[r²SCAN] Tc4Al3 (I4/mmm, tetragonal): total magnetic moment per atom = 0.0 μB/atom
[revTPSS] CaScBi (I4/mmm, tetragonal) (remark: the magnetic order is undecided): total magnetic moment per atom = 0.2 μB/atom
[PBE0] NiAl7W12O48 (P1) (remark: the magnetic order is undecided): total magnetic moment per atom = 0.0 μB/atom
[r²SCAN] Fe4CoAl5 (P4/mmm, tetragonal): total magnetic moment per atom = 0.0 μB/atom
[r²SCAN+rVV10] BaCaGa4O8 (Imm2, orthorhombic): total magnetic moment per atom = 0.0 μB/atom
[r²SCAN] Mn4FeGa (Cm, monoclinic): total magnetic moment per atom = 0.0 μB/atom
[r²SCAN+rVV10] cubic perovskite strontium titanate: total magnetic moment per atom = 0.0 μB/atom
[GGA-PBEsol] Li3As (lithium arsenide) (P6_3/mmc, hexagonal): total magnetic moment per atom = 0.0 μB/atom
[r²SCAN] KPd2P4 (I4/mmm, tetragonal): total magnetic moment per atom = 0.0 μB/atom
[r²SCAN+rVV10] NaGaGeS4 (P21/c): total magnetic moment per atom = 0.0 μB/atom
[r²SCAN] Ta8Sn (C2/m): total magnetic moment per atom = 0.0 μB/atom
[r²SCAN+rVV10] MgCd2Te3 (Cc): total magnetic moment per atom = 0.0 μB/atom
[r²SCAN] KBaAsO4 (Pnma): total magnetic moment per atom = 0.0 μB/atom
[HSE] KAg7Ta4Nb4O24 (I4mm): total magnetic moment per atom = 0.0 μB/atom
[vdW-DF3-opt2] SnO (tin monoxide) (Cmce, orthorhombic): total magnetic moment per atom = 0.0 μB/atom
[r²SCAN] Pd4Al3Si (R3): total magnetic moment per atom = 0.0 μB/atom